Computed values

1. 4H-SiC (P63mc), Mg_Si–Sc_Si pair, 4H polytype, charge 0, spin 3/2, on the hexagonal site of Si and the quasi-cubic site of Si, about Cs symmetry, nucleus: C with 3 Si at 1.85 to 1.86 Å and 1 Mg at 2.11 Å, 3.29 Å from the atom with the most spin, mean of 2 alike: PBEsol on HSE06 geometries (remark: the ground state is unsure) isotropic ¹³C hyperfine coupling constant 6.96 MHz, axial component b of the carbon-13 hyperfine tensor (A∥ = a + 2b) 9.35 MHz, spin-up minus spin-down electron count in the atom's Voronoi cell 0.318 electrons
2. diamond (C), substitutional vanadium dopant, charge -1, spin 1, about Td symmetry, nucleus: C with 4 C at 1.49 to 1.56 Å, 2.57 Å from the atom with the most spin, mean of 12 alike: hybrid DFT (HSE06) isotropic ¹³C hyperfine coupling constant 17.6 MHz, axial component b of the carbon-13 hyperfine tensor (A∥ = a + 2b) 1.38 MHz, spin-up minus spin-down electron count in the atom's Voronoi cell 0.017 electrons, integrated s spin density inside the atomic PAW sphere 0.005 electrons, atomic p spin population ρp (PAW sphere) 0.008 electrons